We ran r²SCAN+rVV10 on the reaction Mo(CO)6 → Mo(CO)5* + CO* at a full inhibitor layer of (dimethylamino)trimethylsilane (bound by SiMe3(NMe2) → SiC5H14N* + ½ H2; 2.0 per nm²) on clean W(110) surface (1.48 nm² surface unit cell) (remark: not checked against measurements; the inhibitors move aside, over an unknown barrier) and found that its ΔE, separated reactants → adsorbed products is -4.56 eV. We ran DFT-r2SCAN on an H atom (of a hydroxyl; nearest O at 0.981 and 1.87 Å; its O has Ga at 1.89 Å (which has 4 O), Zn at 1.99 Å (4 O), Zn at 2.12 Å (5 O)) at interstitial H (charge -1; as a hydroxyl; nearest metals Ga at 2.3 Å, Zn at 2.4 Å, Zn at 2.5 Å, Zn at 2.6 Å and Zn at 2.6 Å) in amorphous 1:3:6 indium-gallium-zinc oxide (remark: such values missed their lab check, which had only other elements; a learned potential made the glass; metals trap two of the electrons, and in HSE06 such forms are almost never as stable as charge +1; includes a lasting rearrangement of the glass) and found that its ²H quadrupole coupling constant C_Q is 0.244 MHz and its quadrupolar asymmetry parameter η_Q is 0.08. We ran DFT-HSE06 on wurtzite AlN with Er on 4.17% of the cation sites (stress-free, one quasi-random Al46Er2N48 cell) (remark: not checked against measurements) and found that its lattice parameter a is 3.133 angstrom and its lattice parameter c is 4.997 angstrom. We ran r²SCAN ΔSCF on r²SCAN+rVV10 geometries on a C atom (in C11H24HfN3; bonded to 3 H and N; one of 6 alike) of reacted HfCp(NMe2)3 (turned into C11H24HfN3 (with H from the slab, on O)) on a-SiO2 functionalized with OH at 4.1 groups/nm² (adsorbate coverage of 0.69 per nm²) (remark: its lab check passed, but had no case like this; one small patch, and a learned potential made the glass; the surface is metastable, as it has a lower form; other products may be lower) and found that its C 1s BE (vs. E_vac of the adsorbate-free surface, one-point calibration to experiment) is 290.43 eV. We ran RPBE on an ordered alloy with Sn on 1 of 8 Si sites in Si in Fd-3m (neutral Si7Sn supercell, space group P-43m, (111)[11-2] shear, all other stress components relaxed) and found that its shear stress (true) at 21% applied shear strain is 5.89 GPa, its shear stress (true) at 24.5% applied shear strain is 6.09 GPa, its shear stress (true) at 28% applied shear strain is 6.18 GPa and its shear stress (true) at 31.5% applied shear strain is 6.00 GPa. We ran transition-state theory on ωB97M-V//PBE0-D3(BJ) on the gas-phase reaction TeH(NEt2) → Te + HNEt2 (remark: not checked against measurements; the products need a change of spin) and found that its log10(k∞/s⁻¹) at 200 °C is -2.5, its log10(k∞/s⁻¹) at 300 °C is 0.3 and its log10(k∞/s⁻¹) at 400 °C is 2.2. We ran rev-vdW-DF2 on Ru(C6H6)(chd) adsorbed on Ru(0001) precovered with 5.0 O per nm² (1.59 nm² cell, chd: 1,3-cyclohexadiene) and found that its nearest surface Ru distance from adsorbate C is 2.30 angstrom, its longest ruthenium-carbon bond length in the adsorbate is 2.30 angstrom and its longest carbon-carbon bond length in the adsorbate is 1.54 angstrom. When an O atom (bonded to 3 In and 1 Zn; 2.65 Å from the defect) at interstitial H (charge -1; as H on metal; nearest metals Zn at 1.7 Å, Zn at 1.8 Å, In at 3.1 Å, In at 3.4 Å and Zn at 3.7 Å) in amorphous InGaZnO4 of low density (5.24 g/cm³) is calculated with DFT-r2SCAN (remark: such values missed their lab check; a learned potential made the glass; the structure isn't a minimum in HSE06; usually not the lowest form at this charge; includes a lasting rearrangement of the glass), the NQCC C_Q for ¹⁷O is -2.31 MHz and the quadrupolar asymmetry parameter η_Q is 0.66.